{"compound": "AlAuSb₄O₁₂", "space_group": "P2/m", "system": "-1.6% (010) biaxial strain", "method": "GGA-PBE", "calculated band gap [eV]": 0.00}
{"compound": "InGa₂BN₄", "space_group": "Cm", "method": "HSEsol", "calculated band gap [eV]": 2.25}